Computed values

Within rev-vdW-DF2, CH3CH_ads on ruthenium (10-15) (remark: this method missed its lab check) is found to have a formation energy (against CH4(g) and H2(g)) of 0.89 eV.
Interstitial H next to interstitial H in diamond cubic Si in Fd-3m (charge 0, nearly D2d symmetry, local vibrational mode: the 3rd highest of 4, mainly a rattling of the whole H2 molecule) was studied in PBEsol at r²SCAN's lattice, where its harmonic wavenumber (64-site cell, one k-point) equals 744 cm-1.
Within r²SCAN+rVV10, a free-standing (101) slab of tetragonal (P42/nmc) HfO2 with 8 cation layers (4 oxygen per 45 Å² of each face exchanged for 2 fluorine apiece, indices for lattice parameters 3.6, 3.6 and 5.2 Å) (remark: not checked against measurements; it may have no barrier to the lower form; only metastable) is found to have a surface stress along the cell's 7.13 Å edge (positive if tensile) of -0.37 N/m, a surface stress perpendicular to the cell's 7.13 Å edge (positive if tensile) of 1.79 N/m and a magnitude of the shear surface stress along the cell's 7.13 Å edge of 0.70 N/m.
N2H4 adsorbed on amorphous InGaZnO4 with 6.9 OH per nm² (coverage 0.86 per nm², intact) was studied in HSE06-D3//r²SCAN+rVV10 (remark: not checked against measurements; one small patch, and a learned potential made the glass; the surface is metastable, as it has a lower form), where its adsorption energy (negative if bound) equals -1.25 eV.
Within harmonic transition-state theory on RPBE//rev-vdW-DF2, Mo(NH)F4* dissociation to MoNF4* and H* on the Mo/N termination of β-Mo2N(001) is found to have a log10 of the forward rate constant in s⁻¹ (200 °C) of 0.9, a log10 of the forward rate constant in s⁻¹ (300 °C) of 3.1, a log10 of the forward rate constant in s⁻¹ (400 °C) of 4.7 and a log10 of the backward rate constant in s⁻¹ (300 °C, per site at unit coverages) of 2.8.
The reaction In* + F* + H(Me2amd)(g) → In(Me2amd)* + HF(g) (Me2amd = N,N'-dimethylacetamidinate) at a top In atom (originally bonded to 6 F) on (01-12) InF3 (1.17 nm² slab cell) was studied in ωB97M-V//r²SCAN+rVV10 (remark: not checked against measurements), where its reaction energy of the ligand's uptake equals -0.77 eV.
Diffusion of interstitial C in CuAl2 in I4/mcm (highest saddle point on the [001] migration path, C adjacent to 5 Al and 2 Cu) was studied in r2SCAN meta-GGA (remark: rough, from a coarse k-mesh), where its relaxation volume equals 7.1 Å³.
Within r²SCAN+rVV10, the 180° domain wall on (010) in polar orthorhombic (Pca21) ZrO2 (with the tetragonal pattern kept and the polar layers in register) (remark: not checked against measurements) is found to have a calculated band gap (of a single domain, on the supercell's k-mesh) of 4.41 eV, a calculated band gap (with the walls, on the supercell's k-mesh) of 4.41 eV, a valence band edge relative to a single domain's of 0.02 eV and a conduction band edge relative to a single domain's of 0.03 eV.
gaseous Ir(CNMe) (name: (methyl isocyanide)iridium) was studied in PBE0-D3(BJ)//ωB97X-D3(BJ) (remark: not checked against measurements), where its vertical ionization energy equals 7.31 eV and its adiabatic ionization energy equals 7.30 eV.
Within rev-vdW-DF2, the reaction RhF* + H* → Rh* + HF* on Si-terminated MnP-type RhSi(011) (axes b < a < c) (remark: this method puts whole depositions too far uphill; a bond is so stretched that an adsorbate may be little more than its pieces) is found to have a reaction energy (each species adsorbed separately) of 0.74 eV.
Within CCSD(T)//PBE0-D3(BJ), the gas-phase reaction SiCl3(OMe) → SiHCl3 + HCHO (remark: not checked against measurements) is found to have an activation enthalpy at 298 K (one step) of 346.3 kJ/mol.
Within rev-vdW-DF2//r²SCAN+rVV10, the reaction [C2H3O2]* + TiCl4 → Cl* + [C2H3O2]TiCl3* at a full inhibitor layer of acetic acid (bound by AcOH → C2H3O2* + ½ H2; 5.6 per nm²) on bare TiN(100) surface (in-plane cell area 1.78 nm²) (remark: not checked against measurements) is found to have a reaction energy (from the separated reactants to the adsorbed products) of -0.08 eV.
Within r²SCAN + T-matrix and Boltzmann transport, vanadium replacing Ga in GaAs (neutral defect with 2 unpaired electrons, concentration 1 × 10²⁰ cm⁻³) (remark: this method missed its lab check; leaves out scattering by the defect's spin or reorientation) is found to have a reduction of the lattice thermal conductivity at 300 K of 21 % and an added thermal resistivity at 300 K of 6.1 m K/kW.
Within HSE06 on r²SCAN geometries, an In atom (neighbours O at 2.04, 2.06, 2.11 and 2.18 Å; nearest metal Ga at 3.06 Å; 2.29 Å from the defect) at an O vacancy (charge +1; the missing O was bonded to 2 In, 1 Ga and 1 Zn; nearest metals Ga at 1.6 Å, In at 2.2 Å, In at 2.3 Å, Zn at 2.6 Å and Ga at 3.2 Å) in amorphous 3:1:1 indium-gallium-zinc oxide (remark: a learned potential made the glass; the structure isn't a minimum in HSE06; it may ionize in a larger cell; this form is never the stable one in HSE06) is found to have a net s spin on the atom (in its PAW sphere) of 0.009 electrons, a net p spin on the atom (in its PAW sphere) of 0.002 electrons and a net d spin on the atom (in its PAW sphere) of 0.003 electrons.
The (201) surface of ScSi in Cmcm (axes: 4.0 × 9.9 × 3.7 Å) was studied in rev-vdW-DF2 (remark: not checked against measurements), where its surface energy equals 1.81 J/m2.
Within DFT (PBEsol), polar orthorhombic (Pca21) Hf0.25Zr0.75O2 with Sc on 6.25% of the cation sites and compensating vacancies on 1.56% of the O sites (fully relaxed Zr23Hf7Sc2O63 supercell, one special quasi-random structure) (remark: not checked against measurements) is found to have a mean optical permittivity of 5.37.
An O atom (neighbours Ga at 1.87 Å (which has 3 O), Ga at 2.08 Å (6 O), In at 2.19 Å (5 O), In at 2.39 Å (6 O); 2.68 Å from the defect) at an O vacancy (charge +1; the missing O was bonded to 2 In and 1 Ga; nearest metals Ga at 1.8 Å, In at 2.2 Å, In at 2.6 Å, In at 3.2 Å and In at 3.4 Å) in amorphous In-Ga oxide (In:Ga = 2:1) was studied in r2SCAN meta-GGA (remark: not checked against measurements; a learned potential made the glass; it may ionize in a larger cell; this form is never the stable one in HSE06), where its isotropic ¹⁷O hyperfine coupling equals -67.1 MHz, its principal ¹⁷O hyperfine value (smallest in size) equals -58.0 MHz, its principal ¹⁷O hyperfine value (middle in size) equals -58.3 MHz and its principal ¹⁷O hyperfine value (largest in size) equals -84.8 MHz.
Within r²SCAN+rVV10, the band of the torsion of CH3 bonded to N (4 modes per cell) at the reacting site after the step Ge-H* + Hf(NEtMe)4 → Ge-Hf(NEtMe)3* + HNEtMe on H-passivated Ge(100)-2×1 surface made up of H–Ge–Ge–H dimers (1.3 nm² per periodic cell) (remark: the product may have lower forms) is found to have a harmonic wavenumber of the band's lowest mode of 304 cm-1, a harmonic wavenumber of the band's highest mode of 354 cm-1, a harmonic wavenumber (as seen by a field normal to the surface) of 318 cm-1 and a harmonic wavenumber (as seen by a field parallel to the surface) of 310 cm-1.
the gas-phase reaction Al(CH2CHCH2)(CH3)2 → Al(CH3)2 + CH2CHCH2 was studied in a collision-limit estimate on ωB97M(2)//PBE0-D3(BJ) with Lindemann falloff (remark: not checked against measurements), where its log10 of an upper bound on the rate constant in s⁻¹ (300 °C, in 100 Pa of N2) equals -7.9.
Within HSE06 on r²SCAN geometries, an In atom (neighbours O at 2.17, 2.23, 2.23, 2.26, 2.27, 2.28 and 2.42 Å; nearest metal Ga at 3.07 Å; 4.16 Å from the defect) at an O vacancy (charge +1; the missing O was bonded to 1 In, 1 Ga and 1 Zn; nearest metals Zn at 1.8 Å, In at 1.9 Å, Ga at 2.4 Å, Zn at 3.0 Å and In at 3.3 Å) in amorphous 2:1:2 indium-gallium-zinc oxide (remark: not checked against measurements; a learned potential made the glass; this method's Ga and In couplings were 30 to 70% too small in two measured radicals; the isotropic part lacks core polarization; this form is never the stable one in HSE06) is found to have an isotropic ¹¹⁵In hyperfine coupling of 52.4 MHz, a principal ¹¹⁵In hyperfine value (smallest in size) of 51.1 MHz, a principal ¹¹⁵In hyperfine value (middle in size) of 51.3 MHz and a principal ¹¹⁵In hyperfine value (largest in size) of 55.0 MHz.
Within RPBE//rev-vdW-DF2, the reaction Ni(tmeda)Cl2(g) + 5/2 SiH4(g) → NiSi2(s) + tmeda(g) + 1/2 SiCl4(g) + 5 H2(g) (tmeda: tetramethylethylenediamine) (remark: this method missed its lab check, putting depositions too far uphill) is found to have an electronic reaction energy of -2.01 eV, a reaction free energy with each gas at 1 bar (200 °C) of -3.90 eV, a reaction free energy with each gas at 1 bar (300 °C) of -4.25 eV and a reaction free energy with each gas at 1 bar (400 °C) of -4.60 eV.
Within DFT (PBEsol), w-Al0.67Sc0.33N:B with B at 8.33% of cation sites ((0001)-oriented film at 0% biaxial strain, single Al28Sc16B4N48 special quasirandom structure) (remark: not checked against measurements) is found to have a longitudinal sound speed along c at open circuit of 7.78 km/s.
the isolated neutral Fe–Mo diatomic system (lowest-energy state found, zero impact parameter, as a function of c.m. collision energy) was studied in scalar-relativistic ωB97M-V (remark: not checked against measurements), where its distance of closest approach (at 1 eV) equals 1.820 Å, its distance of closest approach (at 3 eV) equals 1.583 Å, its distance of closest approach (at 10 eV) equals 1.393 Å, its distance of closest approach (at 30 eV) equals 1.215 Å, its distance of closest approach (at 100 eV) equals 0.995 Å and its distance of closest approach (at 300 eV) equals 0.795 Å.
tetragonal (P42/nmc) ZrO2 with Ga on 6.25% of the cation sites and compensating vacancies on 1.56% of the O sites (clamped to the polar phase's (111) plane at +3% biaxial strain, in its own lowest orientation, one quasi-random Zr30Ga2O63 cell) was studied in r²SCAN+rVV10 (remark: not checked against measurements; the tetragonal cell is distorted, and is tetragonal only on average), where its mean optical permittivity equals 4.94.